Simulation summary

C_S–V_S complex with both defects in the same S plane of free-standing monolayer 2H-WS2 by rev-vdW-DF2 → q at EF = E_VBM + Eg/2 0.00 e
vanadium on W's site beside an adatom of H in free-standing monolayer 2H-WSe2 by rev-vdW-DF2 → q at EF = E_VBM + Eg/2 0.00 e
C_S in free-standing monolayer 2H-MoS2 under 2% biaxial tensile strain by rev-vdW-DF2 → q at EF = E_VBM + Eg/2 0.00 e
O on B's site beside an adatom of H in free-standing monolayer h-BN by rev-vdW-DF2 → q at EF = E_VBM + Eg/2 0.00 e
cross-layer N_SeV_Se complex in suspended monolayer 2H-MoSe2 by HSE06 → q at EF = E_VBM + Eg/2 0.00 e, upper limit of the stable charge-state range 1 e, lowest thermodynamically stable charge state -1 e
Te-site O in free-standing 2H-MoTe2 single layer by r²SCAN+rVV10 → q at EF = E_VBM + Eg/2 0.00 e